Simulation summary

trigonal Pb3Zn3Se4Te2 (P3m1, no. 156) was studied in DFT (PBEsol), where its formation energy equals -0.4 eV/atom.
Within hybrid DFT (HSE06), rhombohedral HgIn4P4Te (R3m, no. 160) is found to have a formation energy of -0.3 eV/atom.